Computed values

compound; case; theory; remark; binding energy of the two layers [J/m²]
SnS2 (tin(IV) sulfide); sheet, double layer, interlayer rotation 180°, S at the Sn top site; MACE-MPA-0+D3(BJ) (machine-learned potential); -; 0.391
GaInS2; sheet, parallel bilayer, S-on-Ga stacking; PBE+D3(BJ); -; 0.286
GaS (gallium(II) sulfide); sheet, bilayer, 180° twist, S on top of S; PBE+D3(BJ); -; 0.187
InTe (indium monotelluride); sheet, bilayer, parallel stacking, Te over Te; DFT (r2SCAN); doubtful: it includes the strain energy of another functional's geometry; -0.010